According to HISS, the (100) surface of AgZn2GaO4 (I-42m) (4.8 Å film) has an E_vac − E_VBM of 8.03 eV.
According to SOGGA, B1 Ge1 Mn6 Si1 (P-6) has a net magnetic moment μ of 0.80 μB per atom.